First-principles data

formula; space group; system; theory; remark; result
antipolar orthorhombic (Pbca) HfO2 with W on 6.25% of the cation sites and compensating vacancies on 3.12% of the cation sites; -; stress-free, one quasi-random Hf29W2O64 cell; DFT (r2SCAN); not checked against measurements; ΔE relative to the polar Pca2_1 phase -8.0 meV per formula unit
adsorbate-free Mo (110) facet; -; Si atom (bonded to 4 O, and to Mo of the surface) of intact adsorbed Si(OEt)4, surface coverage 0.89 nm⁻²; r²SCAN ΔSCF on r²SCAN+rVV10 geometries; "its lab check passed, but had no case like this; partly dissociated, with a bond stretched by over 18%"; silicon 2p3/2 electron binding energy below the Fermi level after calibration against a single experimental peak 101.57 eV
CoSi2; Fm-3m; dissolved Pt, rich limits set by the pure elements or spontaneous vacancies, ignoring other compounds; optB86b-vdW on r²SCAN geometries; "the same calculation in r2SCAN missed its lab check; this route is in doubt"; "equilibrium activation energy for diffusion by the Si vacancy mechanism, relative to its most stable site (Co-rich limit) 3.11 eV; Q (V_Si mechanism, equilibrium, Si-rich, from the most stable site) 5.30 eV"
gaseous NbCl; -; name: niobium monochloride; B2GP-PLYP-D3(BJ)//ωB97X-D3(BJ); "not checked against measurements; a ground state's spin is unsure"; "adiabatic electron affinity E_ea 0.97 eV; first VDE of the corresponding monoanion 1.10 eV"
gas-phase reaction Ti(N(CH3)2)2Cl2 → Ti(N(CH3)2)2Cl + Cl; -; -; a collision-limit estimate on r²SCAN-D4//PBE0-D3(BJ) with Lindemann falloff; not checked against measurements; common logarithm of an upper bound to k in s⁻¹ at 300 °C, N2 bath gas at 100 Pa -24.9
SrZnSi; P63/mmc; r2SCAN structure; LAK + Boltzmann transport with a constant relaxation time; "the same calculation in r2SCAN missed its lab check on Hall coefficients for a constant mean free path; the mean Hall coefficient's sign depends on the scattering that is assumed; may not be converged; so anisotropic that a polycrystal's value can lie far from the mean"; "ordinary Hall effect (OHE) coefficient in a weak a-axis magnetic field at 295 K (negative for electrons) 70.7 ×10⁻¹⁰ m³/C; low-field ordinary Hall coefficient R_H at 295 K for B ∥ c 147 ×10⁻¹⁰ m³/C; orientation-averaged normal Hall coefficient at 295 K (low field, negative for n-type conduction) 96.1 ×10⁻¹⁰ m³/C"
γ-Nb4N3; -; r2SCAN-relaxed structure; PBEsol + Boltzmann transport with a constant mean free path; "the same calculation in r2SCAN missed its lab check; a component's sign depends on the scattering that is assumed"; "ordinary Hall effect (OHE) coefficient in a weak a-axis magnetic field at 295 K (negative for electrons) 0.680 ×10⁻¹⁰ m³/C; low-field ordinary Hall coefficient R_H at 295 K for B ∥ c 0.082 ×10⁻¹⁰ m³/C; orientation-averaged normal Hall coefficient at 295 K (low field, negative for n-type conduction) 0.481 ×10⁻¹⁰ m³/C"
HCl(ads) on θ-CuAl2(001) (Al-term., 9.6 Cl/nm² preadsorbed); -; cell cross-section 1.46 nm^2; rev-vdW-DF2; "the surface itself rearranges; the layer has a lower arrangement that the search missed; may include a further rebuilding of the surface"; internal Cl-H bond length of the adsorbate 1.31 Å
melt-quenched amorphous InGaZnO4 (quench rate 270 K/ps); -; O atom (neighbours Ga at 1.95 Å (which has 4 O), Ga at 1.99 Å (5 O), Zn at 2.01 Å (4 O), In at 2.23 Å (5 O)), non-defective cell, melt-quench realization 4; r²SCAN ΔSCF; "not checked against measurements; a learned potential made the glass"; O 1s binding energy relative to the average for oxygen in the defect-free film 0.18 eV
ruthenium metal; P63/mmc, hexagonal; W on Ru's site at the coherent twin boundary on (10-11); PBEsol on r²SCAN geometries; not checked against measurements; "E_seg at the tighter in-plane site of the fault, negative for binding 0.137 eV; segregation energy at the lowest-energy site near the fault (negative = bound) -0.212 eV"
polar orthorhombic zirconium oxide; -; Li_Zr center; DD-RSH-CAM; -; "nearest-neighbor Li-O distance (charge state -3) 2.03 Å; off-center displacement of Li (charge state -3) 0.34 Å"
monoclinic HfO2; P21/c; interstitial Ta, charge 0, spin 1/2, about C1 symmetry, nucleus: O with 4 Hf at 2.11 to 2.26 Å, 3.29 Å from the atom with the most spin; DD-PBE0 on HSE06 geometries; -; "Fermi contact hyperfine coupling a_iso of ¹⁷O -16.9 MHz; electron–nuclear dipolar coupling constant T for ¹⁷O (A∥ = A_iso + 2T) -3.58 MHz; C_Q(¹⁷O) -1.03 MHz; spin density integrated over the atom's Voronoi cell 0.051 electrons"
the gas-phase reaction SiH4 + NH3 → SiH3(NH2) + H2; -; -; transition-state theory on PBE0-D3(BJ); "not checked against measurements; the barrier from the reactants' complex may be much higher"; "log10 of the pseudo-first-order rate constant in s⁻¹ at 100 Pa of co-reactant and 200 °C -13.8; log10 of the pseudo-first-order rate constant in s⁻¹ at 100 Pa of co-reactant and 300 °C -10.7; log10 of the pseudo-first-order rate constant in s⁻¹ at 100 Pa of co-reactant and 400 °C -8.5"
the gas-phase protolysis GeCl4 + HI → GeCl3I + HCl; -; -; PW6B95-D3(BJ)//ωB97X-D3(BJ); -; enthalpy change of the reaction at 298 K -10.4 kJ/mol
gaseous MoOCl(OiPr); -; name: chloro(isopropoxo)oxomolybdenum; ωB97X-D3(BJ); -; "distance from the Mo centre to the nearest ligand O atom 1.655 Å; longest center-to-ligand Mo–O distance 1.867 Å; Mo–Cl distance 2.290 Å; smallest Cl–Mo–O bond angle 115 degrees; widest Cl–Mo–O angle 117 degrees; angle between two Mo–O bonds 127 degrees"
HfZrO4; Pc; Sb on Hf's site, polar orthorhombic phase, Hf and Zr in alternate (001) planes, charge -2, spin 1/2, about C1 symmetry, nucleus: Hf with 7 O at 2.01 to 2.22 Å, 3.44 Å from the atom with the most spin; r²SCAN on HSE06 geometries; "hardly checked against measurements for such a metal; this charge is never the stable one; a lower, rearranged state exists; the isotropic part lacks core polarization"; "isotropic hyperfine coupling constant of ¹⁷⁷Hf 12.5 MHz; ¹⁷⁷Hf anisotropic hyperfine parameter b (A∥ = a + 2b) -0.72 MHz"
β-Ga2O3; C2/m; W on Ga's site, in its lowest form at each charge; hybrid DFT (HSE06); "the supercell may bias an open shell's anisotropy; not checked against measurements"; "lowest diagonal component of the elastic dipole tensor in its principal axes, for charge state +1 and a Fermi level at the valence band edge (positive if it swells the crystal) 4.6 eV; intermediate principal component of the defect elastic dipole in charge state +1, Fermi energy at the valence-band maximum, positive for a defect that expands the host 5.6 eV; largest principal value of the elastic dipole tensor in charge state +1 with the Fermi level at the VBM (positive for lattice expansion) 9.1 eV"
gaseous PS; -; name: phosphorus monosulfide; ωB97M-V//ωB97X-D3(BJ); not checked against measurements; "vertical ionization potential 7.93 eV; adiabatic ionisation potential (AIP) 7.83 eV; VEA 1.30 eV; adiabatic electron affinity E_ea 1.49 eV; first VDE of the corresponding monoanion 1.63 eV"
gaseous MoHCl4; -; name: tetrachlorohydridomolybdenum; PBE0-D3(BJ)//ωB97X-D3(BJ); not checked against measurements; "vertical ionization potential 8.83 eV; adiabatic ionization energy (AIE) including structural rearrangement of the cation 8.14 eV; VEA 2.82 eV; adiabatic electron affinity E_ea 3.44 eV; first VDE of the corresponding monoanion 3.85 eV"
amorphous In-Zn oxide (In:Zn = 1:3); -; "O atom (bonded to 1 In and 3 Zn; 3.83 Å from the defect) at interstitial H (charge -1; as a hydroxyl; nearest metals Zn at 2.2 Å, Zn at 2.4 Å, Zn at 2.4 Å, Zn at 2.4 Å and Zn at 2.4 Å)"; HSE06 on r²SCAN geometries; "such values missed their lab check; a learned potential made the glass; it may ionize in a larger cell; metals trap two of the electrons, and in HSE06 such forms are almost never as stable as charge +1"; oxygen-17 quadrupolar coupling C_Q -1.63 MHz
gas-phase reaction Y(NEt2)3 → Y(NEt2)2 + NEt2; -; -; r²SCAN-D4//PBE0-D3(BJ); not checked against measurements; enthalpy of bond dissociation at 298 K 337.3 kJ/mol
gaseous Sn(vinyl)4; -; name: tetravinyltin; ωB97M-V without VV10//ωB97X-D3(BJ); not checked against measurements; electronic contribution to the mean static polarizability 20.5 Å^3
disilicon dinitride oxide; Cmc21, orthorhombic; Ti_Si center, charge -2, spin 1, about C1 symmetry, nucleus: Ti with 1 O at 1.91 Å and 3 N at 2.05 to 2.08 Å, part of the defect and with the most spin; DD-PBE0 on HSE06 geometries; "this charge is never the stable one; the ground state is unsure"; spin density integrated over the atom's Voronoi cell 1.655 electrons
intermetallic Mo3Ir; Pm-3n, cubic; r2SCAN-relaxed structure; r²SCAN with spin–orbit coupling + Boltzmann transport with a constant relaxation time; "the same calculation in r2SCAN missed its lab check on Hall coefficients for a constant mean free path; the lattice has imaginary phonons at 295 K in one or more functionals; the mean Hall coefficient's sign depends on the scattering that is assumed"; normal Hall coefficient at 295 K (low field, negative for n-type conduction) -1.13 ×10⁻¹⁰ m³/C
zincite (zinc(II) oxide); -; Va_Zn–Li_Zn pair, charge -2, spin 1/2, about C1 symmetry, nucleus: Li with 4 O at 1.92 to 1.98 Å, part of the defect, 1.98 Å from the atom with the most spin; hybrid DFT (HSE06); -; "⁷Li isotropic hyperfine coupling constant -3.14 MHz; b(⁷Li) in A∥ = a + 2b 3.02 MHz; ⁷Li quadrupolar coupling constant C_Q -0.13 MHz; spin density integrated over the atom's Voronoi cell -0.002 electrons; p-orbital spin population in the atom's PAW sphere -0.001 electrons"
clean RuAl(110) surface; -; O atom (bonded to Mo, and to Al and Ru of the surface) of intact adsorbed MoO2Cl2, surface coverage 1.00 nm⁻²; r²SCAN+rVV10; "partly dissociated, with a bond stretched by over 18%; at best metastable, as a reacted form is lower"; "d_O-Mo 1.95 Å; O(adsorbate)-Al(surface) bond distance 1.88 Å; O(adsorbate)-Ru(surface) bond distance 2.10 Å; vertical distance above the highest heavy atom of the adsorbate-free surface 1.6 Å"
gaseous SiFClBr; -; name: bromochlorofluorosilyl radical; ωB97M-V//ωB97X-D3(BJ); -; adiabatic ionisation potential (AIP) 7.93 eV
SiO2 on InGaZnO4 (both amorphous); -; "O atom (bonded to 1 Si at 1.59 Å and 1 In at 2.00 Å with an angle of 144°; 2.6 Å from the defect's centre; 1.1 Å into the amorphous SiO2 from the interface) at an O vacancy (charge +2; 1.3 Å into the amorphous InGaZnO4 from the interface) in a stack"; PBEsol ΔSCF on HSE06 geometries; "atoms' shifts narrowly missed their lab check; one small model of the interface; includes a wider rearrangement of the stack; atoms move off their sites; includes this model's interface dipole; not converged with the cell's size"; "O 1s core-level shift with respect to the mean binding energy in the interior of a-InGaZnO4 without the defect 0.53 eV; O 1s initial-state shift with respect to the average binding energy in the interior of the amorphous InGaZnO4 without the defect -0.46 eV"
gaseous SiMe2(OiPr); -; name: isopropoxodimethylsilicon; PBE0-D3(BJ)//ωB97X-D3(BJ); not checked against measurements; "vertical ionization potential 7.09 eV; adiabatic ionisation potential (AIP) 5.87 eV; VEA 0.23 eV; adiabatic electron affinity E_ea 0.85 eV; first VDE of the corresponding monoanion 1.49 eV"
N-covered Al(111) at a coverage of 3.6 N atoms/nm², starting from the clean surface; -; removal of one surface atom as Al(g), 0.83 nm^2 surface supercell; rev-vdW-DF2//r²SCAN+rVV10; "not checked against measurements; a rebuilt layer, which a real surface needn't reach; an upper bound"; ΔE_removal at the most favorable site found, with any ligands drawn from the surface 4.15 eV
amorphous SiO2 with a monoclinic ZrO2(001) overlayer; -; "O atom (bonded to 1 Si at 1.60 Å and 1 Zr at 2.01 Å with an angle of 147°; 1.3 Å into the amorphous SiO2 from the interface) in a stack"; PBEsol ΔSCF on HSE06 geometries; "atoms' shifts narrowly missed their lab check; one small model of the interface; includes this model's interface dipole"; "O 1s core-level shift relative to the mean binding energy inside the monoclinic ZrO2 0.13 eV; initial-state part of the O 1s shift (relative to the mean line inside the monoclinic ZrO2) -0.73 eV; final-state (screening) part of the O 1s shift (relative to the mean line inside the monoclinic ZrO2) 0.86 eV"
one Ti atom on a free-standing 1H-WSe2 sheet with an O impurity on one Se site of the upper surface; -; -; r²SCAN+rVV10; "this method missed its lab check; a lower state that displaces an atom of the sheet isn't counted"; "E_sheet + E_free atom − E_sheet+atom at the most stable site 2.74 eV; ΔE at the most stable site vs. bulk Ti 2.13 eV; energy change from an adatom on the pristine sheet to the most stable site -1.20 eV"